Calculated properties

Calculations on Cl on C's site at the Si core of the basal 90° Shockley partial in SiC in P63mc (4H polytype, Burgers vector 1/3⟨1-100⟩, line along ⟨11-20⟩, glide plane (0001), core structure: glide set, with the single-period reconstruction, one defect per 12.3 Å of line) with r2SCAN (remark: this method missed its lab check in Si) yield a binding energy to the dislocation (positive = attractive) for a mid-gap Fermi level, charge state +1 at the core and +3 in the bulk of 2.12 eV, a defect–dislocation binding energy for q = +3, positive for attraction of 1.48 eV, a defect–dislocation binding energy for q = +2, positive for attraction of 1.73 eV and a defect–dislocation binding energy for q = +1, positive for attraction of 2.69 eV. Calculations on Re on Si's site at the 30° Shockley partial in Si in Fd-3m (Burgers vector 1/6⟨112⟩, line along ⟨110⟩, glide plane (111), core structure: glide set, with its core atoms paired along the line, one defect per 15.4 Å of line) with HSE06 on r2SCAN geometries (remark: the same calculation in r2SCAN missed its lab check) yield a defect–dislocation binding energy at EF = EV + 0.16 eV, positive for attraction of 0.55 eV and a defect–dislocation binding energy at EF = EV + 1.11 eV, positive for attraction of 0.46 eV.